Compound	Symmetry	Case	Theory	Remark	Result
tetragonal Fe1 Hf5 Mo4	P4/mmm, No. 123	-	PBEsol+DMFT	-	largest long-lived d-shell local moment in the paramagnetic state 0.337 μB; instantaneous d-shell moment (maximum over sites) 1.787 μB; quasiparticle mass enhancement factor m*/m_b 1.171
cubic Pb1 Pd7	Fm-3m, No. 225	-	PBEsol+DMFT	-	largest long-lived d-shell local moment in the paramagnetic state 0.081 μB; instantaneous d-shell moment (maximum over sites) 0.711 μB; quasiparticle mass enhancement factor m*/m_b 1.139
tetragonal Co1 Fe3 Pt4	I4/mmm, No. 139	-	PBEsol+DMFT	not the ground state	largest long-lived d-shell local moment in the paramagnetic state 2.654 μB; instantaneous d-shell moment (maximum over sites) 2.861 μB
hexagonal B1 Co6 Pb2	P-62m, No. 189	-	PBEsol+DMFT	-	largest long-lived d-shell local moment in the paramagnetic state 0.713 μB; instantaneous d-shell moment (maximum over sites) 1.531 μB; quasiparticle mass enhancement factor m*/m_b 2.200
monoclinic Cu2 Ti2 V1 Zr3	C2, No. 5	-	PBEsol+DMFT	-	largest long-lived d-shell local moment in the paramagnetic state 1.174 μB; instantaneous d-shell moment (maximum over sites) 2.269 μB; quasiparticle mass enhancement factor m*/m_b 1.501
CaCuO2	Cmmm	at 16 GPa	PBEsol+DMFT	-	largest long-lived d-shell local moment in the paramagnetic state 0.753 μB; instantaneous d-shell moment (maximum over sites) 0.905 μB
epsilon-FeSi	P2_13, No. 198	biaxially strained by -4.5% in the (110) plane	PBEsol+DMFT	-	largest long-lived d-shell local moment in the paramagnetic state 0.256 μB; instantaneous d-shell moment (maximum over sites) 1.577 μB; quasiparticle mass enhancement factor m*/m_b 1.373
InMn4NiSe8	F-43m	-	PBEsol+DMFT	-	largest long-lived d-shell local moment in the paramagnetic state 3.677 μB; instantaneous d-shell moment (maximum over sites) 3.841 μB
cubic Mg1 Pd1 Zn1 Zr1	F-43m, No. 216	-	PBEsol+DMFT	-	largest long-lived d-shell local moment in the paramagnetic state 0.015 μB; instantaneous d-shell moment (maximum over sites) 0.710 μB; quasiparticle mass enhancement factor m*/m_b 1.004
trigonal Al1 F6 Ni1 Tl1	P312, No. 149	-	PBEsol+DMFT	-	largest long-lived d-shell local moment in the paramagnetic state 1.934 μB; instantaneous d-shell moment (maximum over sites) 1.950 μB
tetragonal Al1 In2 Mn5	I4/mmm, No. 139	-	PBEsol+DMFT	-	largest long-lived d-shell local moment in the paramagnetic state 2.560 μB; instantaneous d-shell moment (maximum over sites) 2.997 μB
tetragonal As2 La2 Ni2 Si1 Sn1	P4mm, No. 99	-	PBEsol+DMFT	-	largest long-lived d-shell local moment in the paramagnetic state 0.072 μB; instantaneous d-shell moment (maximum over sites) 0.977 μB; quasiparticle mass enhancement factor m*/m_b 1.153
orthorhombic Cu3 O5 Sr2	Cmmm, No. 65	-0.8% [100] uniaxial strain	PBEsol+DMFT	-	largest long-lived d-shell local moment in the paramagnetic state 0.330 μB; instantaneous d-shell moment (maximum over sites) 0.905 μB; quasiparticle mass enhancement factor m*/m_b 2.990
orthorhombic Al2 Ge1 Mn1	Cmcm, No. 63	biaxially strained by -1.5% in the (010) plane	PBEsol+DMFT	-	largest long-lived d-shell local moment in the paramagnetic state 0.705 μB; instantaneous d-shell moment (maximum over sites) 1.970 μB; quasiparticle mass enhancement factor m*/m_b 2.012
cubic Ir3 Mn1	Pm-3m, No. 221	-	PBEsol+DMFT	-	largest long-lived d-shell local moment in the paramagnetic state 1.687 μB; instantaneous d-shell moment (maximum over sites) 2.593 μB; quasiparticle mass enhancement factor m*/m_b 2.363
tetragonal Co1 Ni1 Ru2	P4/mmm, No. 123	-	PBEsol+DMFT	-	largest long-lived d-shell local moment in the paramagnetic state 0.471 μB; instantaneous d-shell moment (maximum over sites) 1.578 μB; quasiparticle mass enhancement factor m*/m_b 1.528